Calculated properties

Crystal & Case & Method & Remark & Magnitude of the difference between its faces' vacuum levels [eV] \\
\hline
10-cation-layer free-standing (11-20) slab of hexagonal wurtzite ZnO (P63mc) & surface loading of 4 H$_{2}$O for every 29 Å² of each face & r2SCAN on r2SCAN+rVV10 geometries & not checked against measurements; some molecules are loosely bound and turn easily; sensitive to the arrangement of H & 0.00 \\
a free-standing (100) film of 6 cation layers cut from monoclinic (P21/c) Hf0.5Zr0.5O2 & Hf and Zr in alternate planes, with 1 × (O replaced by NH) on each face per 27 Å² cell & r2SCAN on r2SCAN+rVV10 geometries & not checked against measurements; sensitive to the arrangement of H & 0.02 \\
freestanding (11-20)-oriented α-Al$_{2}$O$_{3}$ (corundum structure, R-3c) film 6 cation layers thick & indexing cell 4.8 Å × 4.8 Å × 13.0 Å, H$_{2}$O uptake of 5 per 36 Å² per side & r2SCAN on r2SCAN+rVV10 geometries & not checked against measurements; some molecules are loosely bound and turn easily; sensitive to the arrangement of H & 0.00 \\
isolated slab with 5 metal-atom layers built from bulk antipolar Pbca ZrO$_{2}$ in the (211) orientation & indexing cell 10.1 Å × 5.3 Å × 5.1 Å, H$_{2}$O uptake of 8 per 91 Å² per side & r2SCAN on r2SCAN+rVV10 geometries & not checked against measurements; some molecules are loosely bound and turn easily; sensitive to the arrangement of H & 0.00 \\
a free-standing (101) film of 6 cation layers cut from rutile (P42/mnm) TiO2 & 2×1 cell, with 5 HF taken up on each face per 50 Å² cell & r2SCAN on r2SCAN+rVV10 geometries & not checked against measurements; some molecules are loosely bound and turn easily; sensitive to the arrangement of H & 0.00 \\
isolated slab with 6 metal-atom layers built from bulk P42/nmc HfO$_{2}$ in the (001) orientation & indexing cell 3.6 Å × 3.6 Å × 5.2 Å, H$_{2}$O uptake of 4 per 25 Å² per side & LDA on r2SCAN+rVV10 geometries & not checked against measurements; the film left that phase as it relaxed, and what it became depends on the search; some molecules are loosely bound and turn easily; sensitive to the arrangement of H & 1.29 \\
freestanding (01-12)-oriented α-Ga$_{2}$O$_{3}$ (corundum structure, R-3c) film 8 cation layers thick & indexing cell 5.0 Å × 5.0 Å × 13.4 Å, HF uptake of 1 per 27 Å² per side & r2SCAN on r2SCAN+rVV10 geometries & not checked against measurements; sensitive to the arrangement of H & 0.00 \\
unsupported ultrathin film of rutile-phase SnO$_{2}$ (P42/mnm) consisting of 4 cation planes parallel to (110) & cell: 2×1, cell area: 43 Å², NH$_{3}$ uptake: 1 per face per cell & PBEsol on r2SCAN+rVV10 geometries & not checked against measurements; sensitive to the arrangement of H & 0.00 \\
unsupported (210) nanosheet of 16 cation layers taken from cubic rock-salt MgO (Fm-3m) & cell: 2×1, cell area: 39 Å², H$_{2}$O uptake: 2 per face per cell & r2SCAN on r2SCAN+rVV10 geometries & not checked against measurements; sensitive to the arrangement of H & 0.01 \\
free-standing (0001) film of 4 cation layers cut from hexagonal (P-3m1) La2O3 & 3.9 × 3.9 × 6.1 Å cell setting, 2×2 lateral supercell, uptake of 7 H$_{2}$O per 53 Å² of each surface & LDA on r2SCAN+rVV10 geometries & not checked against measurements; the film left that phase as it relaxed, and what it became depends on the search; the phase may yet survive in DFT; some molecules are loosely bound and turn easily; sensitive to the arrangement of H & 0.00 \\